tetragonal Ti₂Pt₉Sn (P4/mmm, No. 123) was studied in r²SCAN, where its real part of the dielectric constant at a wavelength of 633 nm equals 23 and its optical dielectric constant (imaginary part, 633 nm) equals 38. orthorhombic Y₄PSe₃ (Cmmm, No. 65) was studied in r²SCAN, where its real part of the dielectric constant at a wavelength of 633 nm equals -2.4 and its optical dielectric constant (imaginary part, 633 nm) equals 3.0. cubic ZrFe₄Ag (F4̄3m, No. 216) was studied in r²SCAN, where its real part of the dielectric constant at a wavelength of 633 nm equals -4.9 and its optical dielectric constant (imaginary part, 633 nm) equals 22. triclinic Au₅Si₂Bi₂ (P1̄, No. 2) was studied in r²SCAN, where its real part of the dielectric constant at a wavelength of 633 nm equals -9.8 and its optical dielectric constant (imaginary part, 633 nm) equals 26. Within r²SCAN, rhombohedral Sc₈C₃NSe₃ (R3̄m, No. 166) is found to have a real part of the dielectric constant at a wavelength of 633 nm of 9.9 and an optical dielectric constant (imaginary part, 633 nm) of 7.7. orthorhombic Y₂NiIrAl (Imm2, No. 44) was studied in r²SCAN, where its real part of the dielectric constant at a wavelength of 633 nm equals -0.37 and its optical dielectric constant (imaginary part, 633 nm) equals 17. tetragonal NiRh₄In₅ (P4/mmm, No. 123) was studied in r²SCAN, where its real part of the dielectric constant at a wavelength of 633 nm equals -0.81 and its optical dielectric constant (imaginary part, 633 nm) equals 15. Within r²SCAN, monoclinic La₄Ir₂In₅ (P2/m, No. 10) is found to have a real part of the dielectric constant at a wavelength of 633 nm of -5.0 and an optical dielectric constant (imaginary part, 633 nm) of 17. Within r²SCAN, cubic LiZn₁₃ (Fm3̄c, No. 226) is found to have a real part of the dielectric constant at a wavelength of 633 nm of -17 and an optical dielectric constant (imaginary part, 633 nm) of 40. Within r²SCAN, cubic Pd₂RhSb (F4̄3m, No. 216) is found to have a real part of the dielectric constant at a wavelength of 633 nm of -7.4 and an optical dielectric constant (imaginary part, 633 nm) of 13. Within r²SCAN, NiPdGe2 (P21/m) is found to have a real part of the dielectric constant at a wavelength of 633 nm of 1.9 and an optical dielectric constant (imaginary part, 633 nm) of 23. trigonal La₃Al₄Si₆ (P3̄m1, No. 164) was studied in r²SCAN, where its real part of the dielectric constant at a wavelength of 633 nm equals 7.8 and its optical dielectric constant (imaginary part, 633 nm) equals 14. tetragonal NbRhPdAu (I4̄m2, No. 119) was studied in r²SCAN, where its real part of the dielectric constant at a wavelength of 633 nm equals 5.5 and its optical dielectric constant (imaginary part, 633 nm) equals 32. Within r²SCAN, Hf4Al2CN (P-3m1) is found to have a real part of the dielectric constant at a wavelength of 633 nm of 4.2 and an optical dielectric constant (imaginary part, 633 nm) of 15. Within r²SCAN, monoclinic LaAg₉Zn₃ (C2/m, No. 12) is found to have a real part of the dielectric constant at a wavelength of 633 nm of -15 and an optical dielectric constant (imaginary part, 633 nm) of 11. Within r²SCAN, LaY2Ge4 (Immm) is found to have a real part of the dielectric constant at a wavelength of 633 nm of 1.4 and an optical dielectric constant (imaginary part, 633 nm) of 14. orthorhombic Zr₂PtSi (Amm2, No. 38) was studied in r²SCAN, where its real part of the dielectric constant at a wavelength of 633 nm equals 0.93 and its optical dielectric constant (imaginary part, 633 nm) equals 20. Within r²SCAN, Cu2Ga (Pnma) is found to have a real part of the dielectric constant at a wavelength of 633 nm of -15 and an optical dielectric constant (imaginary part, 633 nm) of 15. tetragonal CaMg₁₅In₄ (P4/mmm, No. 123) was studied in r²SCAN, where its real part of the dielectric constant at a wavelength of 633 nm equals -28 and its optical dielectric constant (imaginary part, 633 nm) equals 17. orthorhombic Zr₂Ga₂Al (Fdd2, No. 43) was studied in r²SCAN, where its real part of the dielectric constant at a wavelength of 633 nm equals 3.3 and its optical dielectric constant (imaginary part, 633 nm) equals 21. monoclinic Y₄Sb₂PSe (P2/m, No. 10) was studied in r2SCAN+rVV10, where its real part of the dielectric constant at a wavelength of 633 nm equals 8.0 and its optical dielectric constant (imaginary part, 633 nm) equals 8.2. monoclinic Co₄PdS₈ (C2/m, No. 12) was studied in r²SCAN, where its real part of the dielectric constant at a wavelength of 633 nm equals 6.1 and its optical dielectric constant (imaginary part, 633 nm) equals 15. CaPdGaGe2 (I4mm) was studied in r²SCAN, where its real part of the dielectric constant at a wavelength of 633 nm equals -11 and its optical dielectric constant (imaginary part, 633 nm) equals 9.7. tetragonal RbCuBr₃ (I4/mmm, No. 139) was studied in r2SCAN+U+rVV10, where its real part of the dielectric constant at a wavelength of 633 nm equals 0.85 and its optical dielectric constant (imaginary part, 633 nm) equals 2.6.